Computed values

Within HSEsol, Na₂Li₂Mg₂Sn₆B₉N₉Se₁₆ (space group P6̄m2, hexagonal) is found to have a theoretical bandgap of 1.3 eV.
LaAlN (space group P4/nmm) was studied in r²SCAN+rVV10, where its magnetic moment per atom equals 0.0 Bohr magnetons per atom.
The (101) facet of Be₃GePN₅ (space group P4̄, tetragonal) was studied in r2SCAN (remark: may be polar), where its surface formation energy equals 2.9 J m-2.
In2W3O12 (space group P213) was studied in r2SCAN, where its magnetic moment per atom equals 0.0 Bohr magnetons per atom.
Within r2SCAN, Y7ThN8 (space group P4332) is found to have a magnetic moment per atom of 0.0 Bohr magnetons per atom.
NaCu₃Hf₂O₆ (space group C2/m, monoclinic) was studied in optB86b-vdW, where its magnetic moment per atom equals 0.0 Bohr magnetons per atom.
Within HSE06, SrLaSiO₃N (space group Pnma, orthorhombic) is found to have a theoretical bandgap of 4.3 eV.
Within PBEsol, Sc2Ni2Cu5 (space group C2/m) is found to have a compression modulus of 145 GPa.
Cs₂AgNbS₄ (space group Fddd, orthorhombic) was studied in r²SCAN+rVV10, where its vertical energy gap from the conduction band edge to the next band up equals 0.11 eV, its minimum VB1–VB2 splitting over states near the VBM equals 0.00 eV, its hole effective mass in the lightest direction equals 0.90 m_e, its hole effective mass in the heaviest direction equals 37.44 m_e, its absolute VBM offset between spin channels equals 0.00 eV and its energy separation between the highest and second-highest valence bands at the VBM k-point equals 0.04 eV.
Na₂MoO₄ (disodium molybdate) (space group Fd3̄m, cubic) was studied in G₀W₀@r²SCAN, where its theoretical difference between the direct and fundamental G0W0 band gaps without excitonic effects equals 0.02 eV.
Within r2SCAN, MgMnW₃N₅ (space group R3m, rhombohedral) is found to have an average volume per atom of 10 Å³ per atom.
Within r²SCAN+rVV10, LiBa₂BiTe (space group P6₃/mmc, hexagonal) is found to have a modulus of rigidity (G) of 21 GPa and a modulus of elasticity of 52 GPa.